Simulation summary

Q: What does HSE12 give for CaVO$_3$ in R$\bar{3}$c, no. 167 (remark: doubtful: a missing or small moment may come from starting with too little spin, or none)?
A: The computed VBM–CBM gap is 0.00 eV.

Q: What does DFT-HSE06 give for In$_2$SnTeO$_8$ in Cmmm, no. 65 (at 4 GPa)?
A: The computed E$_g$^dir is 2.752 eV.

Q: What does LDA (VWN) give for C40 VSi$_2$?
A: The DOS near E$_F$ (about ±0.2 eV) is 0.584 states/eV per atom.

Task: estimate the CAM-B3LYP result for CsSnGaF$_6$ in P1, no. 1 (-3.6% uniaxial strain along [001]).
Answer: volume 18.5 Å³/atom

Task: estimate the HSE03 result for TaTiNb$_4$Si$_4$ in P4/m, no. 83 (+1% biaxial strain in the (001) plane).
Answer: computed VBM–CBM gap 0.00 eV

Q: What does r²SCAN+D3(BJ)-ATM give for K3Ta2AsO9 in P-3m1 (remark: doubtful)?
A: The m$_h$* (harmonic average over directions) is 1.382 mₑ.

Task: estimate the DFT-r2SCAN result for Al$_2$PSb in Pmc2$_1$, no. 26 (-0.5% biaxial strain in the (001) plane).
Answer: softest optical mode frequency at q = 0 (negative if unstable) 57.76 cm⁻¹, direction-averaged lattice contribution to the thermal conductivity at 300 K 32.97 W/m-K and mean κ$_{lat}$ of the monoisotopic crystal at T = 300 K 33.51 W/m-K

Task: estimate the rev-vdW-DF2 result for Ti$_2$Mo in Cmcm, no. 63.
Answer: volume 16.2 Å³/atom

Q: What does DFT-PBEsol give for Ba2Cd3Ag in R-3m (remark: without LO-TO splitting)?
A: The maximum zone-center phonon frequency (no LO-TO splitting) is 120 cm⁻¹.

Task: estimate the AM05 result for Ni$_2$PtAg$_3$Bi$_6$ in R$\bar{3}$, no. 148 (-1% biaxial strain in the (0001) plane).
Answer: DOS near E$_F$ (about ±0.4 eV) 0.397 states/eV per atom

Task: estimate the DFT-HSE06 result for cristobalite-type AlPO$_4$ in I$\bar{4}$, no. 82 (-2% biaxial strain in the (001) plane).
Answer: computed E$_g$^dir 7.641 eV, E$_{strain}$ 1.986 meV/atom and average in-plane stress (σ$_{xx}$ + σ$_{yy}$)/2 (tensile > 0) -0.738 GPa

Q: What does DFT-r2SCAN give for PdAuO$_2$ in C2/m, no. 12?
A: The density is 10.02 g cm⁻³, the average nearest-neighbor distance is 2.019 angstrom, the a is 12.45 angstrom, the b-axis lattice constant is 3.045 angstrom, the lattice parameter c is 6.187 angstrom and the β (conventional cell) is 108.6 deg.

Task: estimate the HSE06+BSE result for RbPF$_6$ in C2/m, no. 12.
Answer: binding energy E$_{bind}$ of the lowest momentum-direct exciton 3.225 eV, first bright exciton energy E$_X$ 7.853 eV and BSE refractive index at 589 nm 1.374

Q: What does DFT-PBEsol give for CdZn2SSe2 in Cm?
A: The conduction-band effective mass is 0.10 mₑ.

Q: What does AM05 give for PtAgCu in I4mm?
A: The DOS near E$_F$ (about ±0.2 eV) is 0.388 states/eV per atom, the ħω_p (directional average) is 7.057 eV, the intraband plasma frequency ω$_p$ (E ∥ ab) is 7.436 eV, the ħω_p,c is 6.230 eV, the directionally averaged resistivity–mean free path product is 8.486 10⁻¹⁶ Ω m² and the ρ$_{0λ}$ within the basal plane is 7.443 10⁻¹⁶ Ω m².

Q: What does DFT-r2SCAN give for MoAl$_2$ in Pmmn, no. 59?
A: The volume is 15.3 Å³/atom.